Simulation summary

TaNbPt (P4/nmm) | r2SCAN | reflectance (589 nm): 51.73 % | optical constant n at 589 nm: 3.623 | extinction coefficient κ (λ = 589 nm): 2.941 | optical constant n at 193 nm: 1.457 | extinction coefficient κ (λ = 193 nm): 2.862
AlMn4Ti (F-43m, no. 216), (111) plane strained biaxially by -4.5%, remaining dimensions unchanged | r2SCAN | reflectance (589 nm): 69.09 % | optical constant n at 589 nm: 3.680 | extinction coefficient κ (λ = 589 nm): 5.071 | optical constant n at 193 nm: 1.122 | extinction coefficient κ (λ = 193 nm): 2.737
GePTe2Zr2 (P-4m2, no. 115), at the lattice parameters of Zr2GeAsTe2 | MS-PBEl | reflectance (589 nm): 50.39 % | optical constant n at 589 nm: 4.059 | extinction coefficient κ (λ = 589 nm): 2.671 | optical constant n at 193 nm: 1.290 | extinction coefficient κ (λ = 193 nm): 2.587
Ti2TaAl3 (Cmmm), -3.6% uniaxial strain along [100], other dimensions held | PBEsol | reflectance (589 nm): 51.73 % | optical constant n at 589 nm: 3.128 | extinction coefficient κ (λ = 589 nm): 2.980 | optical constant n at 193 nm: 2.048 | extinction coefficient κ (λ = 193 nm): 2.609
AgGa2Pt3 (P4/mmm, no. 123) | r2SCAN | reflectance (589 nm): 51.19 % | optical constant n at 589 nm: 2.744 | extinction coefficient κ (λ = 589 nm): 2.910 | optical constant n at 193 nm: 2.117 | extinction coefficient κ (λ = 193 nm): 1.635
Pd3Sn (P63/mmc, no. 194) | PBEsol | reflectance (589 nm): 63.86 % | optical constant n at 589 nm: 2.459 | extinction coefficient κ (λ = 589 nm): 3.905 | optical constant n at 193 nm: 1.462 | extinction coefficient κ (λ = 193 nm): 1.764
Ni2P2Zr (I4/mmm, no. 139) | PBEsol | reflectance (589 nm): 52.18 % | optical constant n at 589 nm: 3.136 | extinction coefficient κ (λ = 589 nm): 3.021 | optical constant n at 193 nm: 2.286 | extinction coefficient κ (λ = 193 nm): 2.310
Mg7MnO8 (P4/mmm), +1% uniaxial strain along [110] | HSE06 | reflectance (589 nm): 6.162 % | optical constant n at 589 nm: 1.660 | extinction coefficient κ (λ = 589 nm): 0.000 | optical constant n at 193 nm: 1.876 | extinction coefficient κ (λ = 193 nm): 0.040
MgZnCu2N (P4/mmm) | PBEsol | reflectance (589 nm): 53.90 % | optical constant n at 589 nm: 2.221 | extinction coefficient κ (λ = 589 nm): 2.983 | optical constant n at 193 nm: 1.082 | extinction coefficient κ (λ = 193 nm): 1.635
GePd4 (P4/nbm, no. 125) | r2SCAN | reflectance (589 nm): 58.08 % | optical constant n at 589 nm: 2.209 | extinction coefficient κ (λ = 589 nm): 3.284 | optical constant n at 193 nm: 1.262 | extinction coefficient κ (λ = 193 nm): 1.585
AgBaO4Sb (P-42c, no. 112) | TASK | reflectance (589 nm): 6.563 % | optical constant n at 589 nm: 1.689 | extinction coefficient κ (λ = 589 nm): 0.000 | optical constant n at 193 nm: 1.467 | extinction coefficient κ (λ = 193 nm): 0.322
CrB-type NbB (Cmcm), +1% biaxial strain in the (010) plane | PBEsol | reflectance (589 nm): 52.92 % | optical constant n at 589 nm: 3.212 | extinction coefficient κ (λ = 589 nm): 3.090 | optical constant n at 193 nm: 2.006 | extinction coefficient κ (λ = 193 nm): 2.479